Simulation summary

formula	symmetry	system	theory	remark	result
Rh2ZnIn5	P42/m	(001) surface, 7.1 Å film	HSE03	-	computed band gap 0.00 eV
BaSr2S3	P-3m1	neutral Sr vacancy, 24-atom cell, from the pure elements	r²SCAN	-	formation energy 8.25 eV
monoclinic Ce2Br5	P2_1/m, #11	-	MS1	doubtful: the run may have ended in a false, metastable or unconverged electronic or spin state	density of states within about 0.4 eV of the Fermi level 0.708 states/eV per atom
rhombohedral AlCu5AgPt (11-20)	R3m, #160	thickness t = 10.4 Å	r²SCAN	-	surface energy 1.41 J/m²
tetragonal Ti2Zr2GeSi	P4mm, #99	neutral Si(Ge), 24-atom cell, chemical potentials of the pure elements	optB86b-vdW	doubtful: it includes the strain energy of another functional's geometry	formation energy -0.04 eV
Bi2Sb2S3Te3	-	Pb(Bi) in a sheet, 1-in-4 replacement	r²SCAN	doubtful	work function 5.42 eV
monoclinic Pt3HfS8	C2/m, #12	free-standing 2D crystal, 1L	rVV10	-	hole mass (harmonic mean over directions) 1.118 m_e
triclinic GaAuTe3 (010)	P-1, #2	thickness t = 12.8 Å	BLYP	-	electron affinity 4.22 eV
Sc3Ni2In4	P-6	neutral Ni vacancy (9-fold site), 27-atom cell	LDA	-	density of states within about 0.4 eV of the Fermi level 0.533 states/eV per atom
orthorhombic MoHfGe (001)	Pnma, #62	thickness t = 16.5 Å	r2SCAN+D3(BJ)	-	density of states within about 0.2 eV of the Fermi level 0.498 states/eV per atom
rhombohedral LaLuO2	R-3m, #166	-	HSE06	-	density of states within about 0.2 eV of the Fermi level 0.137 states/eV per atom
SrH4N2	Fddd	-	rVV10	-	computed widest gap near the Fermi level 2.028 eV; computed gap between filled and empty levels 2.028 eV
tetragonal TaTiSb	I4/mmm, #139	-	GGA-PBEsol	-	volume 19.0 Å³ per atom
cubic AlCuPtMn (110)	F-43m, #216	thickness t = 6.4 Å	r²SCAN	-	surface energy 1.48 J/m²
orthorhombic Ga2SrSe2Te2	Cccm, #66	Sb(Se), 1-in-8 replacement	HSE06	-	computed widest gap near the Fermi level 1.040 eV; computed gap between filled and empty levels 1.040 eV; net spin moment of the cell 1 μB; largest spin moment on one atom 0.327 μB
rhombohedral Y8As3Te4Se	R-3m, #166	neutral Va(Y) (next to 3 As and 3 Te), 32-atom cell, chemical potentials of the pure elements	HSE06	doubtful: it includes the strain energy of another functional's geometry	formation energy 2.26 eV
Y3Cu4Si4	C2/m	Lu substituting for Y (12-fold site), 1 in 9	GGA-PBEsol	-	lattice constant a 7.651 Å; lattice constant b 13.50 Å; lattice constant c 4.083 Å; mean distance from the doped site to its 12 nearest neighbours 2.915 Å; change in volume per atom -0.544 %
TaMoSe4	Cm	sheet, 1 layer	rVV10	-	cleavage energy 0.48 J/m²
rhombohedral AlMo2C (11-20)	R3m, #160	thickness t = 9.0 Å	HISS	-	density of states within about 0.2 eV of the Fermi level 0.463 states/eV per atom
tetragonal CuNiPd	I4mm, #107	-	MACE-MPA-0 (machine-learned potential)	-	bulk modulus 155 GPa
tetragonal ZnNb2Hf2 (110)	I4/mmm, #139	thickness t = 9.4 Å	GGA-PBEsol	-	work function 4.51 eV
tetragonal Al5Ta4	I4/mmm, #139	Sn(Al) (next to 8 Al and 4 Ta), 1-in-15 replacement	r²SCAN	-	lattice constant a 8.890 Å; lattice constant c 3.779 Å; mean distance from the doped site to its 12 nearest neighbours 2.901 Å; change in volume per atom 1.593 %
monoclinic AlCaSiN3	P2_1, #4	neutral Va(Si), 36-atom cell, chemical potentials of the pure elements	r2SCAN+rVV10	-	formation energy 11.72 eV
orthorhombic MoP2	Cmc2_1, #36	Cd(Mo), 1-in-12 replacement	r²SCAN	-	substitution energy 4.29 eV
AlB2-type VB2	P6/mmm, #191	Hf(V), 1-in-8 replacement	LDA	doubtful: it includes the strain energy of another functional's geometry	substitution energy -0.04 eV
orthorhombic Mn2LuC2	Fddd, #70	-	HSE06	-	computed band gap 0.00 eV
monoclinic Pd2WNbSi2	P2_1/m, #11	-	vdW-DF-cx	-	computed band gap 0.00 eV
cubic InNiRuZr	F-43m, #216	-	optB88-vdW	-	density of states within about 0.4 eV of the Fermi level 0.677 states/eV per atom
tetragonal Ti5CN4 (110)	I4/mmm, #139	thickness t = 6.3 Å	HSE06	-	work function 2.87 eV
orthorhombic ReMo3S6Se2	Imm2, #44	-	LDA	-	density of states within about 0.4 eV of the Fermi level 0.288 states/eV per atom
orthorhombic Ga2Pd3Mg3 (001)	Cmcm, #63	thickness t = 6.5 Å	GGA-PBEsol	-	work function 4.35 eV
orthorhombic CuMgO2	Cmme, #67	Li(Cu), 1-in-8 replacement	GGA-PBEsol	-	substitution energy -2.50 eV